Calculations on wurtzite Al0.67Sc0.33N alloyed with Ga at 8.33% of the cation sites ((0001) film at -3% biaxial strain, one quasi-random Al28Sc16Ga4N48 cell, uniform polarization reversal through the layered hexagonal structure) with r2SCAN+rVV10 yield a V/N_cation at the transition state of 20.51 Å^3, a c/a ratio in the transition-state geometry of 1.490 and a computed energy gap (at the transition state) of 2.11 eV.

With r2SCAN on HSE06 geometries, we obtain for F_O-As_Si in alpha-quartz SiO2 (P3_221) (charge +1, spin 1/2, about C1 symmetry, nucleus: F with 1 Si at 1.58 Å, part of the defect, 2.97 Å from the atom with the most spin) (remark: this charge is never the stable one) a ∫(ρ↑ − ρ↓) dV over the atom's Voronoi cell of 0.001 electrons.

Calculations on the W_Si defect in 4H-SiC (4H polytype, charge 0, spin 1, on the quasi-cubic site of Si, about C3v symmetry) with DD-PBE0 on HSE06 geometries yield a total spin population on the C atoms of 0.32 electrons, a total spin population on the Si atoms of 0.33 electrons and a total spin population on the W atoms of 1.36 electrons.

With r2SCAN with a full core hole, we obtain for an O atom (neighbours Zn at 1.96 Å (which has 4 O), In at 2.08 Å (4 O), In at 2.13 Å (5 O), In at 2.46 Å (5 O); 2.51 Å from the defect) at an O vacancy (charge +2; the missing O was bonded to 1 In, 1 Ga and 1 Zn; nearest metals Ga at 2.0 Å, Zn at 2.1 Å, In at 2.3 Å, Ga at 2.6 Å and Ga at 3.3 Å) in low-density amorphous InGaZnO4 (5.53 g/cm³) (1 eV broadening, energy scale calibrated to ZnO's measured peak) (remark: such values missed their lab check; a learned potential made the glass; includes a lasting rearrangement of the glass) an O K-edge onset energy (σ = 0.25 Mb) of 531.33 eV, a normalized first moment of the O K-edge XAS spectrum over 528–548 eV of 538.09 eV, an energy of the 1st of 2 peaks in the oxygen K-edge X-ray absorption spectrum of 535.4 eV and an energy of the 2nd of 2 peaks in the O K-edge XANES of 541.8 eV.

With r2SCAN+rVV10, we obtain for a surface N atom (bonded to 3 H and Si; donating an H bond to N, donating an H bond to Se; level with the adsorbate-free surface's top heavy atom) beside reacted H2Se (split into HSe (with no bond to the surface) and H (on N)) on β-Si3N4(0001) with 6.0 NH2 and 6.0 NH per nm² (coverage 0.67 per nm²) (remark: other products may be lower) a shortest N-H bond distance of 1.02 Å, a longest N–H bond length of 1.09 Å, a nitrogen–silicon bond length of 1.82 Å, a H···N hydrogen-bond length (as donor) of 1.82 Å and a H···Se hydrogen-bond length (as donor) of 2.10 Å.

With one-shot HSE06 on r2SCAN+rVV10 orbitals and geometries, we obtain for an isolated slab with 8 metal-atom layers built from bulk ferroelectric Pca21 Hf0.5Zr0.5O2 in the (011) orientation (polar axis c, Hf and Zr in alternate planes, with 1 HCl taken up on each face per 37 Å² cell) (remark: not checked against measurements; it may have no barrier to the lower form; sensitive to the arrangement of H; only metastable; the k-mesh can miss a band edge) an IP of the P+ surface of 6.32 eV, an ionization potential (IP) of the negative polar face of 8.92 eV, an EA of the positively polarized surface of 2.25 eV, an electron affinity (negative polarization face) of 4.86 eV and a computed energy gap (counting any surface states) of 4.07 eV.

Calculations on an N vacancy near the interface of Si3N4 on the polar faces of Al0.25Ga0.75N (1.8 Å into the amorphous Si3N4 from interface 2, the N face, (000-1), of Al0.25Ga0.75N against Si3N4, at a site bonded to 3 Si) with DFT-r2SCAN (remark: one site in one model; a metastable level in HSE06; the glass itself may hold the carrier; the carrier is trapped on other atoms nearby; the same calculation in HSE06 missed its lab check) yield an E_t − E_v (+1/0), Al0.25Ga0.75N of 2.63 eV.

With BEEF-vdW on rescaled rev-vdW-DF2 geometries, we obtain for P in place of one Ir atom 4.6 Å below the stepped Ir(211) surface (remark: the same calculation in rev-vdW-DF2 missed its lab check on pure metals) a reaction energy of P-for-Ir substitution by PH3 gas, with 3/2 H2(g) and solid Ir as by-products of 1.17 eV.

Calculations on the gas-phase dissociative ionization e⁻ + GeH2I2 → GeH2I + I⁺ + 2 e⁻ with PBE0-D3(BJ)//ωB97X-D3(BJ) (remark: not checked against measurements) yield a reaction threshold energy from thermochemistry at 0 K of 13.08 eV.

With DFT-HSE06, we obtain for N_O-Mg_Hf in ferroelectric orthorhombic HfO2 (in its lowest form at each charge) (remark: the supercell may bias an open shell's anisotropy; not checked against measurements) a slope of defect formation energy vs. (001) biaxial tensile strain, charge state +2, Fermi level at VBM of -57 meV/% and a formation energy change per unit tensile strain under [100] uniaxial stress, q = +2, E_F at the valence band maximum of -16 meV/%.

Calculations on Si0.5Ge0.5(100)-(2×1), with one H on each dimer atom, after adsorbing 2.4 HF per nm² (1.23 nm² cell) with RPBE//r2SCAN+rVV10 (remark: a rebuilt layer, which a real surface needn't reach; one random arrangement of the alloy; r2SCAN+rVV10 missed its lab check on level shifts) yield a change in the vacuum level from the unmodified surface, with potentials aligned deep in the slab of 0.40 eV.

With LAK + Boltzmann transport, we obtain for fcc Cu(110) with 8.3 F atoms per nm², deposited at random and annealed (mean of 2 samples, 108 Å² surface cell) (remark: the same calculation in r2SCAN missed its lab check) a diffuse scattering fraction 1 - p (0 for specular scattering) of 0.375, a ⟨Δρ·d⟩ per surface, average over current directions, thick film of 4.94 μΩ cm nm, a resistivity size-effect coefficient per surface, Δρ × t, thick-film limit, transport along [1-10] of 5.12 μΩ cm nm and a resistivity size-effect coefficient per surface, Δρ × t, thick-film limit, transport along [001] of 4.76 μΩ cm nm.

With DFT-PBEsol, we obtain for a single Ru adatom on bare GaN(10-10) (remark: the same calculation in r2SCAN+rVV10 missed its lab check on metal adatoms) an adatom adsorption energy, E_ads = E(slab+atom) − E(slab) − E(atom) of -3.660 eV.

With transition-state theory with Eckart tunneling on r2SCAN-D4//ωB97X-D3(BJ), we obtain for the metathesis reaction TiF4 + Al(CH3)3 → Ti(CH3)F3 + Al(CH3)2F in the gas phase (remark: not checked against measurements; overstated, as the saddle lies below the reactants) a log10 k at 100 °C (high-pressure limit, k in cm³ molecule⁻¹ s⁻¹) of -9.6, a log10 k at 200 °C (high-pressure limit, k in cm³ molecule⁻¹ s⁻¹) of -10.1, a log10 k at 300 °C (high-pressure limit, k in cm³ molecule⁻¹ s⁻¹) of -10.6 and a log10 k at 400 °C (high-pressure limit, k in cm³ molecule⁻¹ s⁻¹) of -11.1.

Calculations on the Na_Zn defect in wurtzite ZnO (P6_3mc) with DFT-r2SCAN yield a Bader charge of the Na atom in charge state -1 of 0.85 e.

Calculations on the reaction Ru(EtCp)2 → C14H17Ru* + H* (by C-H scission; Ru(EtCp)2 = bis(ethylcyclopentadienyl)ruthenium) at a full inhibitor layer of isopropanol (bound by iPrOH → C3H7O* + ½ H2; 3.8 per nm²) on bare Ru(0001) (1.57 nm² cell, gas at 10 Pa) with transition-state theory on r2SCAN+rVV10 (remark: not checked against measurements; an unconfirmed saddle; assumes that the H is carried off; the inhibitors move aside, over an unknown barrier; with estimated vibrations) yield a log₁₀ of the net reaction rate per surface site (s⁻¹) at 150 °C, side reactions ignored of -1.4, a log₁₀ of the net reaction rate per surface site (s⁻¹) at 250 °C, side reactions ignored of -1.5 and a log₁₀ of the net reaction rate per surface site (s⁻¹) at 350 °C, side reactions ignored of -1.5.

Calculations on an O atom (bonded to 2 In and 1 Ga; to 3 In and 1 Ga without the defect; 2.60 Å from the defect) at an O vacancy holding one H (charge +1; as H on metal; the missing O was bonded to 2 In and 1 Ga; nearest metals Ga at 1.8 Å, In at 2.6 Å, In at 2.6 Å, Ga at 2.9 Å and In at 3.6 Å) in amorphous indium-gallium oxide (3:1 In:Ga) with DFT-r2SCAN (remark: such values missed their lab check; a learned potential made the glass) yield a C_Q (e²qQ/h) of ¹⁷O of 4.19 MHz and an asymmetry parameter η of the electric field gradient tensor of 0.35.

With r2SCAN+rVV10, we obtain for the reaction Zn(CH3)2(g) + H* → ZnCH3* + CH4(g) (exchange with a surface group; the molecule's C atom bonds to the surface group's H atom, and the rest of the molecule stays on the surface) at a surface P atom on H-covered GaP(001)-2×2 (one H on each dimer, 1.18 nm² cell) (remark: not checked against measurements) a binding energy before reaction (negative if bound) of -0.53 eV, a reaction energy ΔE, separated reactants → separated products of -1.17 eV, an energy change from separated reactants to products still adsorbed on the surface of -1.32 eV and a desorption energy of the volatile product of 0.15 eV.

Calculations on the reaction Si-Si + NH3 → Si-NH2 + H-Si of one molecule with one Si-Si bond in amorphous Si44O66 cell representing SiOₓ at x = 1.5 (at one 2.42 Å bond picked for a low transition state, with the attacked Si bonded to 2 O and 2 Si, and the leaving Si to 2 O and 2 Si at angles of 101°, 105° and 125° to the bond) with r2SCAN+rVV10 (remark: barely checked against measurements; the glass is a bond-switching model; other bonds change too; probably about 0.2 eV too low, to judge by coupled cluster on molecules; includes the molecule's move from another atom, where it may react more easily; the search may have missed a lower form) yield an activation energy relative to the molecule's lowest-energy state next to the bond of 2.05 eV.

Calculations on an O atom (bonded to 4 In; 2.48 Å from the defect) at an O vacancy (charge +2; the missing O was bonded to 3 In and 1 Ga; nearest metals Ga at 1.6 Å, In at 2.1 Å, In at 2.5 Å, In at 2.8 Å and In at 3.3 Å) in amorphous In-Ga-Zn oxide (In:Ga:Zn = 4:1:1) with DFT-r2SCAN (remark: such values missed their lab check; a learned potential made the glass) yield a C_Q (e²qQ/h) of ¹⁷O of 2.49 MHz and an asymmetry parameter η of the electric field gradient tensor of 0.66.

With r2SCAN+rVV10, we obtain for one NH3 molecule in SiOCN glass (H atomic fraction 11%, model stoichiometry Si40O40N18C10H14) (at one cell's bottleneck, in a ring of 8 Si, 1 C, 2 N and 5 O atoms, centred 2.03 Å from the nearest atom of the undisturbed glass, closest contact H to H 2.07 Å, at the transition state) (remark: the glass is a bond-switching model) a highest harmonic frequency of the guest (host atoms fixed) of 3590 cm^-1, a guest harm. vib. freq. (2nd highest, glass fixed) of 3580 cm^-1, a 3rd highest harmonic frequency of the guest (host atoms fixed) of 3470 cm^-1, a 4th highest harmonic normal-mode frequency of the gas species with the glass network fixed of 1670 cm^-1, a 5th highest harmonic normal-mode frequency of the gas species with the glass network fixed of 1640 cm^-1 and a 6th highest harmonic normal-mode frequency of the gas species with the glass network fixed of 1090 cm^-1.

Calculations on EtSH adsorbed on hydroxylated bixbyite Y2O3(111), with 3.1 bridging OH per nm² (coverage 0.52 per nm², intact) with r2SCAN+rVV10 (remark: at best metastable, as a reacted form is lower in r2SCAN+rVV10) yield a deformation energy of the surface of 0.22 eV, an E(adsorbate in adsorbed geometry) − E(relaxed free adsorbate) of 0.05 eV, an interaction energy of the deformed adsorbate and surface of -1.11 eV and a dispersion component of the adsorption energy from the nonlocal correlation functional of -0.27 eV.

With PBEsol with spin–orbit coupling + Landauer transport, we obtain for the Σ67 (776)[1-10] symmetric tilt grain boundary in bcc W (remark: the same calculation in r2SCAN missed its lab check) a RA of 1.53 fΩ m², a R̄ of 54.7 % and an area-normalized Landauer conductance of 0.3586 ×10¹⁵ S/m².

Calculations on HfO2:Al (Pca2₁, 6.25% cation-site substitution, 1.56% of O sites vacant for charge balance) (stress-free, one quasi-random Hf30Al2O63 cell, uniform polarization reversal through the tetragonal structure) with r2SCAN+rVV10 (remark: not checked against measurements; the tetragonal structure is distorted) yield a barrier height for polarization switching of 60.1 meV per formula unit, an E_reversed − E_initial (dopants fixed in place) of 38.3 meV per formula unit and a switched charge density along c divided by two (P_s) of 44.5 μC/cm².